DFT (r2SCAN) gives HfZrTiRh (Imm2) an elastic tensor component C11 of 186 GPa, an elastic tensor component C12 of 110 GPa, an elastic tensor component C13 of 96.2 GPa, an elastic tensor component C22 of 201 GPa, an elastic tensor component C23 of 104 GPa and an elastic tensor component C33 of 194 GPa.
DFT (r2SCAN) predicts that AgAu4Zn (C2/m) has an unscreened Drude ħω_p of 8.13 eV, a lowest principal unscreened plasma frequency of 7.96 eV, a −Re(ε)/Im(ε) at a wavelength of 633 nm of 4.0, a solar energy absorption of an opaque layer of 18 %, a luminous transmittance of a 10 nm thick film of 56 % and a bandwidth of hyperbolic dispersion of 0.00 eV.